Calculated properties

crystal, case, theory, remark, result
bare Cu(111), "S atom (bonded to H and C, and to Cu of the surface) of intact adsorbed MeSH, coverage 1.14 per nm²", r2SCAN+rVV10, -, interatomic distance between bonded S and H atoms 1.35 angstrom; interatomic distance between bonded S and C atoms 1.82 angstrom; S(adsorbate)-Cu(surface) bond distance 2.31 angstrom; height z (z = 0 at the top heavy atom of the adsorbate-free surface) 2.4 angstrom
bare (110)-oriented molybdenum surface, "S atom (bonded to H and C, and to 2 Mo of the surface) of intact adsorbed HexSH, coverage 0.89 × 10¹⁴ cm⁻²", r2SCAN+rVV10, "at best metastable, as a reacted form is lower", interatomic distance between bonded S and H atoms 1.36 angstrom; interatomic distance between bonded S and C atoms 1.85 angstrom; shortest adsorbate–surface S–Mo distance 2.43 angstrom; maximum bond length r_max(S–Mo_surf) 2.44 angstrom; height z (z = 0 at the top heavy atom of the adsorbate-free surface) 2.1 angstrom